First-principles data

r²SCAN+rVV10 predicts that an O atom (in C9H17N2O3Zr; bonded to C and O, and to Zr of the surface) of the adsorbed product of the step O-Zr(C5H5)(NMe2)2* + O3 → O-Zr(C5H5)(NMe2)(NMeCH2-OOOH)* (earlier: ZrCp(NMe2)3 binds at O-H and loses NMe2 as HNMe2) on hydroxylated (-111) face of monoclinic-phase ZrO2 bearing 4.5 bridging OH groups per square nanometer (at a coverage of 0.75/nm²) (remark: the product may have lower forms) has an O–C bond length of 1.48 Å, a length of the O–O bond of 1.49 Å, a r(O_ads–Zr_surf) of 2.45 Å and a height h above the top non-H atom of the adsorbate-free slab of 0.5 Å.
r²SCAN+rVV10 predicts that an O atom (in C5H8O2; bonded to C, and to Si of the surface; accepting an H bond from O) of reacted acetylacetone (enol) (turned into C6H11O2 (with CH3 from the slab, on Si)) on amorphous SiO2 with surface densities of 2.1 OSi(CH3)3 and 2.1 OH per nm² (at a coverage of 0.69/nm²) (remark: one small patch, and a learned potential made the glass; the surface is metastable, as it has a lower form; other products may be lower) has an O–C bond length of 1.46 Å, a r(O_ads–Si_surf) of 1.65 Å, a hydrogen-bond distance to the H of the donor O–H group of 1.82 Å and a height h above the top non-H atom of the adsorbate-free slab of -0.3 Å.
r²SCAN+rVV10 predicts that an O atom (in C5O5W; bonded to C; one of 5 alike) of the adsorbed product of the step W(CO)6 → W(CO)5* + CO* on bare Al(111) (coverage 0.91 per nm²) (remark: the product may have lower forms) has an O–C bond length of 1.15 Å and a height h above the top non-H atom of the adsorbate-free slab of 3.2 Å.
r²SCAN+rVV10 gives an O atom (in C9H21O3Ti; bonded to C and Ti, and to Zn of the surface; one of 2 alike) of the adsorbed product of the step Ti(OiPr)4 → Ti(OiPr)3* + OiPr* on bare wurtzite ZnO(10-10) (coverage 0.75 per nm²) (remark: the product may have lower forms) an O–C bond length of 1.44 Å, an O–Ti bond length of 1.96 Å, a r(O_ads–Zn_surf) of 2.07 Å and a height h above the top non-H atom of the adsorbate-free slab of 1.7 Å.
r²SCAN+rVV10 predicts that an O atom (bonded to C) of intact adsorbed Co(CO)3(NO) on pristine Ru(0001) (at a coverage of 0.99/nm²) (remark: partly dissociated, with a bond stretched by over 18%) has an O–C bond length of 1.14 Å and a height h above the top non-H atom of the adsorbate-free slab of 5.0 Å.
r²SCAN+rVV10 predicts that an O atom (bonded to C, and to Ta of the surface) of intact adsorbed EtCOOH on distorted, bare (100) slab of cubic TaN (at a coverage of 0.65/nm²) (remark: the thin slab distorts; the surface is metastable, as it has a lower form; at best metastable, as a reacted form is lower) has an O–C bond length of 1.34 Å, a r(O_ads–Ta_surf) of 2.09 Å and a height h above the top non-H atom of the adsorbate-free slab of 1.5 Å.
r²SCAN+rVV10 gives an O atom (bonded to C, and to Ga of the surface) of intact adsorbed hexafluoroacetylacetone (enol) on bare GaAs(110) (coverage 0.74 per nm²) an O–C bond length of 1.31 Å, a r(O_ads–Ga_surf) of 1.88 Å and a height h above the top non-H atom of the adsorbate-free slab of 1.3 Å.
r²SCAN+rVV10 gives an O atom (bonded to C and Ti, and to Cu of the surface; one of 2 alike) of intact adsorbed Ti(OMe)4 on bare Cu(111) (coverage 1.14 per nm²) an O–C bond length of 1.42 Å, an O–Ti bond length of 1.86 Å, a r(O_ads–Cu_surf) of 2.11 Å and a height h above the top non-H atom of the adsorbate-free slab of 2.2 Å.
r²SCAN+rVV10 predicts that an O atom (bonded to C, and to Si of the surface) of intact adsorbed acetylacetone (enol) on buckled-dimer Si0.5Ge0.5(100)p(2×2) surface without adsorbates (at a coverage of 0.82/nm²) (remark: one random arrangement of the alloy) has an O–C bond length of 1.38 Å, a r(O_ads–Si_surf) of 1.69 Å and a height h above the top non-H atom of the adsorbate-free slab of 1.1 Å.